First-principles data

decomposition of adsorbed TiF4 to adsorbed TiF3 and adsorbed F on silicon-terminated C54 TiSi2(111) with 10.3 preadsorbed chlorine atoms per square nanometer, slab area 1.36 × 10⁻¹⁴ cm² per cell; harmonic transition-state theory on RPBE//rev-vdW-DF2 (remark: the surface itself rearranges; counts from the reactant's rearranged layer; the top may be too high, as its layer is in a higher form than the reactant's; may include a further rebuilding of the surface; a lower path, on which other bonds change too, may exist; only an estimate, as no saddle converged; may be too fast, as any rise to the separated fragments isn't counted); log₁₀ of the reaction probability per gas-surface collision at 300 °C, without blocking by the layer -38.2
reaction Ru(C2H5)Cp(CO)2* → Ru(cyclo[CCHCHCHCH])(C2H5)(CO)2* + H* on Ru(10-15) precovered with 8.9 O per nm², slab area 1.69 × 10⁻¹⁴ cm² per cell; harmonic transition-state theory on optB88-vdW//rev-vdW-DF2 (remark: the same calculation in rev-vdW-DF2 missed its lab check on clean surfaces' barriers; the layer has a lower arrangement that the search missed; the layer rearranges into a higher form than its reference, and a lower one may exist; the search may have missed a lower arrangement of the layer; may be too fast, as any rise to the separated fragments isn't counted); log₁₀ of the reaction probability per gas-surface collision at 300 °C, without blocking by the layer 0.0
reaction Ni(Me-amd)2* → Ni(Me-amd)* + Me-amd* on Al/Ni-terminated NiAl(110) precovered with 2.4 Me-amd per nm², 1.64 nm² cell, Me-amd: N,N'-dimethylacetamidinate; harmonic transition-state theory on rev-vdW-DF2 (remark: this method missed its lab check on clean surfaces' barriers; the barrier may be far too high, as the path may not begin at the reactant's lowest pose; the saddle has no imaginary mode on a rigid slab; any barrier to entering the layer is left out; may be too fast, as any rise to the separated fragments isn't counted); log₁₀ of the reaction probability per gas-surface collision at 300 °C, without blocking by the layer -0.4
H transfer from adsorbed H2O2 to the surface, leaving adsorbed OOH, on Rh(111) already bearing 1.9 MeCp ligands per square nanometer, slab area 1.57 × 10⁻¹⁴ cm² per cell; harmonic transition-state theory on rev-vdW-DF2 (remark: this method missed its lab check on clean surfaces' barriers; any barrier to entering the layer is left out); log₁₀ of the reaction probability per gas-surface collision at 300 °C, without blocking by the layer -0.2